DFT results

Q: What does SCAN give for Ni3B (space group Pnma) (uniaxially strained by +2.4% along [010], zero transverse strain)?
A: The calculated Eg is 0.00 eV.
As measured, unstrained Ni3B (Pnma) has a band gap of 0 eV (a metal, no gap).